Calculated properties

orthorhombic Os<sub>2</sub>Si<sub>3</sub> [Pbcn] was studied in r²SCAN+rVV10, where its energy of cohesion equals 6.77 eV atom⁻¹.
orthorhombic LaInO<sub>3</sub> [Pnma] was studied in r²SCAN, where its energy of cohesion equals 5.77 eV atom⁻¹.
orthorhombic PbB<sub>4</sub>O<sub>7</sub> [Pmn2<sub>1</sub>] was studied in r²SCAN+rVV10, where its energy of cohesion equals 6.50 eV atom⁻¹.
full-Heusler Ru<sub>2</sub>HfSn (geometry optimized with r2SCAN) was studied in RPA, where its energy of cohesion equals 6.42 eV atom⁻¹.
rock-salt TiC [Fm-3m] (on the r2SCAN structure) was studied in RPA, where its energy of cohesion equals 6.75 eV atom⁻¹. In experiments on it, the cohesive energy is 7.07 eV per atom (NaCl-type).
Within r²SCAN+rVV10, spinel CdIn2O4 [Fd-3m] is found to have an energy of cohesion of 4.32 eV atom⁻¹.
hexagonal VSi<sub>2</sub> was studied in r²SCAN, where its energy of cohesion equals 5.13 eV atom⁻¹.
Within AFQMC, orthorhombic BaI2 [Pnma] (on the r2SCAN+rVV10 structure) is found to have an energy of cohesion of 3.68 eV atom⁻¹. When BaI2 (Pnma) is measured, the cohesive energy is 236.3 kcal/mol.
Within r²SCAN, chalcopyrite ZnSiP2 [I-42d] is found to have an energy of cohesion of 3.63 eV atom⁻¹.
α-GeSe [Pnma] (structure relaxed with r2SCAN+rVV10) was studied in AFQMC, where its energy of cohesion equals 3.50 eV atom⁻¹. As measured, GeSe (Pnma) has a cohesive energy of 642 kJ/mol (heats of formation).
Within r²SCAN+rVV10, CaCu5-type LaNi<sub>5</sub> is found to have an energy of cohesion of 5.03 eV atom⁻¹.
monoclinic NaCeP<sub>2</sub>Se<sub>6</sub> [P2<sub>1</sub>/c] was studied in r²SCAN+rVV10, where its energy of cohesion equals 3.80 eV atom⁻¹.